DFT results

crystal  space group  system  theory  remark  result
2H-aluminum nitride  -  Mg–Mg complex (Mg_Al–Mg_Al), charge +1, spin 3/2, about C1 symmetry, nucleus: Mg with 4 N at 1.97 to 2.13 Å, part of the defect, 2.05 Å from the atom with the most spin  HSE  -  ²⁵Mg nuclear quadrupole coupling constant -13.8 MHz; asymmetry parameter η 0.88; net spin within the atom's Voronoi cell 0.041 electrons; s-projected spin magnetization within the atom's PAW sphere -0.006 electrons; spin-up minus spin-down p occupation in the atom's PAW sphere 0.015 electrons; integrated d spin density inside the atomic PAW sphere 0.010 electrons
fluorinated monoclinic HfO2(-111), with 18.3 F per nm²  -  ligand transfer F* + B(OCH3)3 → OCH3* + BF(OCH3)2, which hands OCH3 to a top Hf atom (originally bonded to 5 F and 3 O), 1.31 nm² cell  transition-state theory on rev-vdW-DF2//r²SCAN+rVV10  r2SCAN+rVV10 missed its lab check on barriers; a higher saddle may lie on the way; the barrier may be largely the molecule's release from another site; the starting site has a lower form; the surface is metastable, as it has a lower form  log10 of the rate of passing over the activation barrier in s⁻¹ per available site, gas reactant at 1 Torr, 150 °C -3.8; log10 of the rate of passing over the activation barrier in s⁻¹ per available site, gas reactant at 1 Torr, 250 °C -3.2; log10 of the rate of passing over the activation barrier in s⁻¹ per available site, gas reactant at 1 Torr, 350 °C -2.7; log10 of the surface reaction rate constant in s⁻¹ at 150 °C, from the adsorbed state 4.0; log10 of the surface reaction rate constant in s⁻¹ at 250 °C, from the adsorbed state 5.9; log10 of the surface reaction rate constant in s⁻¹ at 350 °C, from the adsorbed state 7.1
MoF adsorbed on silicon-terminated Mo3Si(110) after deposition of 14.8 at./nm² of silicon  -  surface cell area 1.35 nm²  optB88-vdW//rev-vdW-DF2  the same calculation in rev-vdW-DF2 missed its lab check on clean surfaces; the surface itself rearranges; the layer has a lower arrangement that the search missed  formation energy with Mo(s), HF(g) and H2(g) as reference states -0.86 eV; E_ads − E_ads(clean surface), positive if weaker -0.31 eV
CoSi (cobalt monosilicide)  No. 198  free-standing (100) nanofilm (thickness 1.1 nm), 20 atomic planes, top and bottom Co/Si-terminated and truncated 0.87 Å above the next Co/Si plane, ordered Cl adatoms on the top face at a coverage of 5.2 nm⁻², 300 K, in-plane transport along the less conducting <100> axis  r²SCAN  not checked against measurements; magnetic here, unlike the bulk, perhaps spuriously; functionals differ widely on its moments  ballistic conductance per width G/W at -0.2 eV relative to the Fermi level 2.93 G₀/nm; ballistic conductance per width G/W at -0.1 eV relative to the Fermi level 2.29 G₀/nm; ballistic conductance per width G/W at +0.1 eV relative to the Fermi level 2.06 G₀/nm; ballistic conductance per width G/W at +0.2 eV relative to the Fermi level 2.19 G₀/nm